Computed values

At the PBEsol level, TbZnSn2 (P4/nmm) shows a net magnetic moment μ of 1.47 Bohr magnetons per atom.